We ran DFT (r2SCAN) on Sn<sub>3</sub>InPd<sub>12</sub> [P4/mmm, No. 123] and found that its atomic volume is 16.0 Å3/atom.

We ran DFT (r2SCAN) on RhTi<sub>2</sub>Si<sub>2</sub> [P4/mbm, No. 127] and found that its atomic volume is 14.5 Å3/atom.

When IrRh<sub>5</sub>Hf<sub>6</sub> [Immm, No. 71] is calculated with DFT (r2SCAN), the atomic volume is 17.3 Å3/atom.

We ran DFT (r2SCAN) on IrNb<sub>8</sub> [Fmmm, No. 69] and found that its atomic volume is 17.4 Å3/atom.

We ran r²SCAN+rVV10 on CsAs2Te4 [P1] and found that its atomic volume is 37.5 Å3/atom.

We ran r²SCAN+rVV10 on ThTl<sub>2</sub>I<sub>4</sub>Br<sub>2</sub> [C2/m, No. 12] and found that its atomic volume is 40.7 Å3/atom.

We ran DFT (r2SCAN) on AlGaZrSc [P2/m, No. 10] and found that its atomic volume is 18.9 Å3/atom.

We ran DFT (r2SCAN) on Rh<sub>3</sub>Mg<sub>7</sub> [C2/m, No. 12] and found that its atomic volume is 17.1 Å3/atom.

When InNi<sub>2</sub>Mg<sub>6</sub> [Immm, No. 71] is calculated with DFT (r2SCAN), the atomic volume is 19.0 Å3/atom.

We ran r²SCAN+U on CrAl<sub>3</sub>O<sub>6</sub> [R3, No. 146] and found that its atomic volume is 8.8 Å3/atom.

When AuCu<sub>2</sub>Pt [Cmmm, No. 65] is calculated with DFT (r2SCAN), the atomic volume is 13.9 Å3/atom.

When Rb2PbSi3O9 [P63/m] is calculated with DFT (r2SCAN), the atomic volume is 14.9 Å3/atom.